Task: estimate the r2SCAN+rVV10 shifted to the HSE06 gap result for La₂Se₃ (R3̄c).
Answer: refractive index at long wavelengths 2.44, electronic permittivity 5.97, refractive index at 589 nm 2.63, birefringence at long wavelengths 0.047, birefringence at 589 nm 0.054 and Abbe number 9.7

Q: What does r2SCAN shifted to the HSE06 gap give for Ba₃Cu₂F₁₂ (Pnnm)?
A: The refractive index at long wavelengths is 1.68, the electronic permittivity is 2.82, the refractive index at 589 nm is 1.73, the birefringence at long wavelengths is 0.027, the birefringence at 589 nm is 0.040 and the Abbe number is 16.

Q: What does r2SCAN shifted to the HSE06 gap give for KNa3Np2S6 (C2/m)?
A: The refractive index at long wavelengths is 2.22, the electronic permittivity is 4.92, the refractive index at 589 nm is 2.39, the birefringence at long wavelengths is 0.213, the birefringence at 589 nm is 0.307 and the onset of direct absorption at 1 per μm is 2.33 eV.

Task: estimate the r2SCAN+rVV10 shifted to the HSE06 gap result for Ag2TeSe2S (Cc).
Answer: refractive index at long wavelengths 3.50, electronic permittivity 12.3, refractive index at 589 nm 4.41, birefringence at long wavelengths 0.261, birefringence at 589 nm 0.993 and onset of direct absorption at 1 per μm 1.63 eV

Q: What does r2SCAN+rVV10 shifted to the HSE06 gap give for C₁₂H₄₄Cl₆N₆O₄ (P1̄)?
A: The refractive index at long wavelengths is 1.61, the electronic permittivity is 2.58, the refractive index at 589 nm is 1.62, the birefringence at long wavelengths is 0.025, the birefringence at 589 nm is 0.026 and the Abbe number is 59.

Task: estimate the r2SCAN shifted to the HSE06 gap+SOC result for Ba₂BiCa₂OP (I4mm).
Answer: refractive index at long wavelengths 3.01, electronic permittivity 9.07, refractive index at 589 nm 3.25, birefringence at long wavelengths 0.430, birefringence at 589 nm 0.018 and onset of direct absorption at 1 per μm 0.43 eV

Q: What does r2SCAN shifted to the HSE06 gap give for Ba4GaTaO8 (Cmmm)?
A: The refractive index at long wavelengths is 1.99, the electronic permittivity is 3.98, the refractive index at 589 nm is 2.03, the birefringence at long wavelengths is 0.014, the birefringence at 589 nm is 0.015 and the Abbe number is 37.

Q: What does r2SCAN shifted to the HSE06 gap give for AlCrV (C2/m)?
A: The refractive index at long wavelengths is 5.28, the electronic permittivity is 27.9, the refractive index at 589 nm is 5.53, the birefringence at long wavelengths is 0.222, the birefringence at 589 nm is 1.474 and the onset of direct absorption at 1 per μm is 0.78 eV.

Task: estimate the r2SCAN+rVV10 shifted to the HSE06 gap result for C9H10EuN3O9 (P-1).
Answer: refractive index at long wavelengths 1.69, electronic permittivity 2.86, refractive index at 589 nm 1.74, birefringence at long wavelengths 0.295, birefringence at 589 nm 0.329 and onset of direct absorption at 1 per μm 2.51 eV

Task: estimate the r2SCAN+rVV10 shifted to the HSE06 gap result for BiInTe (Pnma).
Answer: refractive index at long wavelengths 3.80, electronic permittivity 14.5, refractive index at 589 nm 5.03, birefringence at long wavelengths 0.393, birefringence at 589 nm 1.254 and onset of direct absorption at 1 per μm 1.04 eV

Task: estimate the r2SCAN shifted to the HSE06 gap result for AcN₃Pu (C2/m).
Answer: refractive index at long wavelengths 3.01, electronic permittivity 9.09, refractive index at 589 nm 3.50, birefringence at long wavelengths 0.288, birefringence at 589 nm 0.643 and onset of direct absorption at 1 per μm 1.86 eV

Q: What does r2SCAN shifted to the HSE06 gap give for EuMo₂NaO₈ (I4̄)?
A: The refractive index at long wavelengths is 2.03, the electronic permittivity is 4.13, the refractive index at 589 nm is 2.09, the birefringence at long wavelengths is 0.057, the birefringence at 589 nm is 0.067 and the Abbe number is 19.

Q: What does r2SCAN shifted to the HSE06 gap give for As₂O₈TaTl (P3̄m1)?
A: The refractive index at long wavelengths is 1.82, the electronic permittivity is 3.31, the refractive index at 589 nm is 1.86, the birefringence at long wavelengths is 0.038, the birefringence at 589 nm is 0.037 and the Abbe number is 31.

Task: estimate the r2SCAN+U+rVV10 shifted to the HSE06 gap result for Br₆Cl₂In₂Mn (C2/m).
Answer: refractive index at long wavelengths 1.87, electronic permittivity 3.51, refractive index at 589 nm 1.92, birefringence at long wavelengths 0.075, birefringence at 589 nm 0.082 and Abbe number 23

Task: estimate the r2SCAN shifted to the HSE06 gap result for RbHo2Cu3S5 (Cmcm).
Answer: refractive index at long wavelengths 2.56, electronic permittivity 6.58, refractive index at 589 nm 2.79, birefringence at long wavelengths 0.090, birefringence at 589 nm 0.132 and onset of direct absorption at 1 per μm 2.78 eV

Task: estimate the r2SCAN+U shifted to the HSE06 gap result for CrCs₂F₆In (Fm3̄m).
Answer: refractive index at long wavelengths 1.71, electronic permittivity 2.94, refractive index at 589 nm 1.76, Abbe number 22, onset of direct absorption at 1 per μm 4.50 eV and calculated onset above band gap 0.02 eV